HoCsSe$_{2}$ (R$\bar{3}$m, no. 166) by PBEsol → net magnetic moment μ 1.0 Bohr magnetons per atom
UIrSi$_{3}$ (100) surface (I4mm, no. 107), 8.2 Å film by LDA → net magnetic moment μ 0.4 Bohr magnetons per atom
Gd$_{2}$Si$_{2}$O$_{7}$ (gadolinium pyrosilicate) (P2$_{1}$/c, no. 14), (010) slab, 5.5 Å film by HSE06 → net magnetic moment μ 1.3 Bohr magnetons per atom
Cd$_{4}$FeOSe$_{4}$ (100) surface (I$\bar{4}$, no. 82), 18.1 Å film by r2SCAN+rVV10 → net magnetic moment μ 0.4 Bohr magnetons per atom
Mn2Ni4Zn3 (C2/m) by HISS → net magnetic moment μ 1.1 Bohr magnetons per atom
MnRh$_{2}$Ga (110) surface (Fm$\bar{3}$m, no. 225), 10.6 Å film by N12 → net magnetic moment μ 1.1 Bohr magnetons per atom
Ti2FeAl3 (P63/mmc) by r2SCAN → net magnetic moment μ 0.6 Bohr magnetons per atom
MoCo$_{2}$ (001) surface (Cmcm, no. 63), 6.1 Å film by r2SCAN → net magnetic moment μ 0.7 Bohr magnetons per atom
Fe3Al5 (P4/mmm), (110) surface, 10.4 Å film by PBEsol → net magnetic moment μ 0.3 Bohr magnetons per atom
PtFeO$_{2}$, thin film exposing the (11$\bar{2}$0) face, about 8 Å thick (on the ordered crystal's own axes), with Co for the outermost Fe by vdW-DF2 → net magnetic moment μ 0.3 Bohr magnetons per atom
SrFeCoSi2 (I-4m2), (100) surface, 5.9 Å film by LDA → net magnetic moment μ 0.3 Bohr magnetons per atom
MnNi$_{5}$ (10$\bar{1}$0) surface (P$\bar{6}$2m, no. 189), 3.7 Å film by PBEsol → net magnetic moment μ 1.2 Bohr magnetons per atom
orthorhombic Hf2Ir2CoNiAlGa (I212121) by PBEsol → net magnetic moment μ 0.1 Bohr magnetons per atom
GdMn2Si2 (I4/mmm), (100) surface, 3.9 Å film by HSE06 → net magnetic moment μ 3.1 Bohr magnetons per atom
VAu$_{3}$ (0001) surface (P6$_{3}$/mmc, no. 194), 9.2 Å film by MS-PBEl (remark: not the ground state) → net magnetic moment μ 0.8 Bohr magnetons per atom
K$_{2}$VBr$_{6}$ (001) surface (C2/m, no. 12), 11.8 Å film by HISS → net magnetic moment μ 0.1 Bohr magnetons per atom
Fe$_{2}$Pt$_{3}$Ni (101) surface (P4/mmm, no. 123), 10.4 Å film by PBEsol → net magnetic moment μ 1.3 Bohr magnetons per atom
CrPd$_{2}$Au$_{6}$ (100) surface (C2/m, no. 12), 11.5 Å film by HSE06 (remark: not the ground state) → net magnetic moment μ 0.5 Bohr magnetons per atom
Fe2Co3Ga (P-3m1), (10-10) surface, 3.4 Å film by HSE06 → net magnetic moment μ 1.9 Bohr magnetons per atom
Ti$_{3}$Co$_{2}$Cu (10$\bar{1}$0) surface (P$\bar{3}$m1, no. 164), 10.9 Å film by r2SCAN (remark: doubtful) → net magnetic moment μ 0.1 Bohr magnetons per atom
MnAu$_{3}$, thin film exposing the (0001) face, about 9 Å thick, with Pd for the outermost Au by r2SCAN → net magnetic moment μ 1.2 Bohr magnetons per atom
BaTiNiAs2, (100) film, about 12 Å thick, with Hf for the outermost Ti by HISS → net magnetic moment μ 0.0 Bohr magnetons per atom
TaRhCoZn (F-43m) by WC → net magnetic moment μ 0.2 Bohr magnetons per atom
CoPtCuAl$_{5}$, thin film exposing the (110) face, about 8 Å thick, with Ni for the outermost Al by PBEsol → net magnetic moment μ 0.2 Bohr magnetons per atom
Mn$_{2}$Rh$_{3}$Sb (10$\bar{1}$0) surface (P$\bar{3}$m1, no. 164), 7.5 Å film by HSE06 → net magnetic moment μ 1.6 Bohr magnetons per atom
NdCoSb$_{2}$ (P4/nmm, no. 129) by PBEsol+U → net magnetic moment μ 1.0 Bohr magnetons per atom
TiAu, thin film exposing the (100) face, about 14 Å thick, with Pt for the outermost Au by PBEsol (remark: doubtful) → net magnetic moment μ 0.1 Bohr magnetons per atom
NaLiCuF$_{6}$ (P312, no. 149) by r2SCAN → net magnetic moment μ 0.1 Bohr magnetons per atom
Fe$_{2}$Pd$_{8}$Au, thin film exposing the (001) face, about 12 Å thick (on the ordered crystal's own axes) by WC → net magnetic moment μ 0.8 Bohr magnetons per atom
beta-RbCrCl3 (C2/m), (100) surface, 6.0 Å film by r2SCAN (remark: not the ground state) → net magnetic moment μ 0.8 Bohr magnetons per atom
CmCl3 (P63/m), (0001) surface, 4.1 Å film by optPBE-vdW → net magnetic moment μ 1.8 Bohr magnetons per atom
VCl$_{3}$ (vanadium(III) chloride) (P$\bar{3}$1m, no. 162) by PBEsol → net magnetic moment μ 0.5 Bohr magnetons per atom